DFT results

We ran r²SCAN+rVV10 on Ca3As2P in P-62m (temperature: 600 K) and found that its 50% thermal conductivity accumulation frequency at 100 nm grain size is 69 cm⁻¹ and its 90% thermal conductivity accumulation frequency at 100 nm grain size is 178 cm⁻¹. When Ba3Ag2Zn2P4 (barium silver zinc phosphide) in P-3m1 (temperature: 300 K) is calculated with r²SCAN+rVV10, the 50% thermal conductivity accumulation frequency at 100 nm grain size is 64 cm⁻¹ and the 90% thermal conductivity accumulation frequency at 100 nm grain size is 262 cm⁻¹. We ran r²SCAN+rVV10 on MgAl2Te4 (magnesium aluminum telluride) in I-42m (temperature: 600 K) and found that its 50% thermal conductivity accumulation frequency at 100 nm grain size is 50 cm⁻¹ and its 90% thermal conductivity accumulation frequency at 100 nm grain size is 87 cm⁻¹. When ErAl3(BO3)4 in R32 (temperature: 600 K) is calculated with r2SCAN meta-GGA, the 50% thermal conductivity accumulation frequency at 100 nm grain size is 141 cm⁻¹ and the 90% thermal conductivity accumulation frequency at 100 nm grain size is 401 cm⁻¹. We ran r²SCAN+U on SrVSi2O6 in C2/c (temperature: 300 K) and found that its 50% thermal conductivity accumulation frequency at 100 nm grain size is 107 cm⁻¹ and its 90% thermal conductivity accumulation frequency at 100 nm grain size is 360 cm⁻¹. When Na3Co2SbO6 in C2/m (at 300 K) is calculated with r²SCAN+U, the 50% thermal conductivity accumulation frequency at 100 nm grain size is 104 cm⁻¹ and the 90% thermal conductivity accumulation frequency at 100 nm grain size is 231 cm⁻¹. When CaPtGeO6 in P-31c (temperature: 600 K) is calculated with r2SCAN meta-GGA, the 50% thermal conductivity accumulation frequency at 100 nm grain size is 89 cm⁻¹ and the 90% thermal conductivity accumulation frequency at 100 nm grain size is 154 cm⁻¹. When Ba2CoF6 (barium cobalt fluoride) in P-1 (temperature: 300 K) is calculated with r²SCAN+U, the 50% thermal conductivity accumulation frequency at 100 nm grain size is 53 cm⁻¹ and the 90% thermal conductivity accumulation frequency at 100 nm grain size is 273 cm⁻¹. We ran r²SCAN+U on CsCrP2O7 in P21/c (at 600 K) and found that its 50% thermal conductivity accumulation frequency at 100 nm grain size is 89 cm⁻¹ and its 90% thermal conductivity accumulation frequency at 100 nm grain size is 485 cm⁻¹. We ran r2SCAN meta-GGA on SrCuScS3 (strontium copper scandium sulfide) in Cmcm (temperature: 300 K) and found that its 50% thermal conductivity accumulation frequency at 100 nm grain size is 84 cm⁻¹ and its 90% thermal conductivity accumulation frequency at 100 nm grain size is 197 cm⁻¹. We ran r2SCAN meta-GGA on CaY2Si2S8 in Cc (at 300 K) and found that its 50% thermal conductivity accumulation frequency at 100 nm grain size is 42 cm⁻¹ and its 90% thermal conductivity accumulation frequency at 100 nm grain size is 149 cm⁻¹. We ran r²SCAN+U on monoclinic FeAsO4 (temperature: 600 K) and found that its 50% thermal conductivity accumulation frequency at 100 nm grain size is 65 cm⁻¹ and its 90% thermal conductivity accumulation frequency at 100 nm grain size is 233 cm⁻¹. We ran r2SCAN meta-GGA on PbTi2O5 in Pmmn (at 300 K) and found that its 50% thermal conductivity accumulation frequency at 100 nm grain size is 140 cm⁻¹ and its 90% thermal conductivity accumulation frequency at 100 nm grain size is 534 cm⁻¹. We ran r2SCAN meta-GGA on SrTiIrO6 (strontium titanium iridium oxide) in P312 (temperature: 600 K) and found that its 50% thermal conductivity accumulation frequency at 100 nm grain size is 60 cm⁻¹ and its 90% thermal conductivity accumulation frequency at 100 nm grain size is 162 cm⁻¹. When Mg3FeSi2O8 in Pmc21 (temperature: 300 K) is calculated with r²SCAN+U, the 50% thermal conductivity accumulation frequency at 100 nm grain size is 111 cm⁻¹ and the 90% thermal conductivity accumulation frequency at 100 nm grain size is 235 cm⁻¹. When Ba2AgPtO6 in I4/m (at 300 K) is calculated with r2SCAN meta-GGA, the 50% thermal conductivity accumulation frequency at 100 nm grain size is 52 cm⁻¹ and the 90% thermal conductivity accumulation frequency at 100 nm grain size is 346 cm⁻¹. We ran r2SCAN meta-GGA on ZrSi2O6 in C2/c (temperature: 300 K) and found that its 50% thermal conductivity accumulation frequency at 100 nm grain size is 102 cm⁻¹ and its 90% thermal conductivity accumulation frequency at 100 nm grain size is 351 cm⁻¹. When Ba2CuIrO6 in I4/m (at 300 K) is calculated with r2SCAN meta-GGA, the 50% thermal conductivity accumulation frequency at 100 nm grain size is 69 cm⁻¹ and the 90% thermal conductivity accumulation frequency at 100 nm grain size is 197 cm⁻¹. We ran r2SCAN meta-GGA on LaCuHf2N4 in Cmcm (at 300 K) and found that its 50% thermal conductivity accumulation frequency at 100 nm grain size is 100 cm⁻¹ and its 90% thermal conductivity accumulation frequency at 100 nm grain size is 253 cm⁻¹. We ran r2SCAN meta-GGA on Ba3GeO5 in P4/ncc (temperature: 300 K) and found that its 50% thermal conductivity accumulation frequency at 100 nm grain size is 50 cm⁻¹ and its 90% thermal conductivity accumulation frequency at 100 nm grain size is 317 cm⁻¹. We ran r²SCAN+U on NiAl2GeO6 in R3 (at 600 K) and found that its 50% thermal conductivity accumulation frequency at 100 nm grain size is 128 cm⁻¹ and its 90% thermal conductivity accumulation frequency at 100 nm grain size is 317 cm⁻¹. We ran r2SCAN meta-GGA on HgGa4As4S in R3m (temperature: 600 K) and found that its 50% thermal conductivity accumulation frequency at 100 nm grain size is 81 cm⁻¹ and its 90% thermal conductivity accumulation frequency at 100 nm grain size is 151 cm⁻¹. When Cs2IrBr4Cl2 in I4/mmm (temperature: 300 K) is calculated with r²SCAN+rVV10, the 50% thermal conductivity accumulation frequency at 100 nm grain size is 27 cm⁻¹ and the 90% thermal conductivity accumulation frequency at 100 nm grain size is 61 cm⁻¹. When ErMnO3 in Pnma (at 300 K) is calculated with r²SCAN+U, the 50% thermal conductivity accumulation frequency at 100 nm grain size is 80 cm⁻¹ and the 90% thermal conductivity accumulation frequency at 100 nm grain size is 415 cm⁻¹. When Sr3CaMnO6 in R-3c (at 600 K) is calculated with r²SCAN+U, the 50% thermal conductivity accumulation frequency at 100 nm grain size is 91 cm⁻¹ and the 90% thermal conductivity accumulation frequency at 100 nm grain size is 300 cm⁻¹. When calcium ferrite (CaFe2O4) (temperature: 300 K) is calculated with r²SCAN+U, the 50% thermal conductivity accumulation frequency at 100 nm grain size is 117 cm⁻¹ and the 90% thermal conductivity accumulation frequency at 100 nm grain size is 258 cm⁻¹. When PtSe2F in P-1 (temperature: 600 K) is calculated with r²SCAN+rVV10, the 50% thermal conductivity accumulation frequency at 100 nm grain size is 49 cm⁻¹ and the 90% thermal conductivity accumulation frequency at 100 nm grain size is 123 cm⁻¹. When zircon-type LuPO4 (temperature: 600 K) is calculated with r2SCAN meta-GGA, the 50% thermal conductivity accumulation frequency at 100 nm grain size is 82 cm⁻¹ and the 90% thermal conductivity accumulation frequency at 100 nm grain size is 289 cm⁻¹. When GaO (gallium oxide) in P41212 (temperature: 600 K) is calculated with r2SCAN meta-GGA, the 50% thermal conductivity accumulation frequency at 100 nm grain size is 64 cm⁻¹ and the 90% thermal conductivity accumulation frequency at 100 nm grain size is 219 cm⁻¹. When Ca3CrN3 (calcium chromium nitride) in Cmcm (temperature: 300 K) is calculated with r2SCAN meta-GGA, the 50% thermal conductivity accumulation frequency at 100 nm grain size is 116 cm⁻¹ and the 90% thermal conductivity accumulation frequency at 100 nm grain size is 238 cm⁻¹. When BaP3 in C2/m (at 600 K) is calculated with r2SCAN meta-GGA, the 50% thermal conductivity accumulation frequency at 100 nm grain size is 52 cm⁻¹ and the 90% thermal conductivity accumulation frequency at 100 nm grain size is 104 cm⁻¹. We ran r2SCAN meta-GGA on Zn4MnS5 (zinc manganese sulfide) in P3m1 (temperature: 600 K) and found that its 50% thermal conductivity accumulation frequency at 100 nm grain size is 63 cm⁻¹ and its 90% thermal conductivity accumulation frequency at 100 nm grain size is 136 cm⁻¹.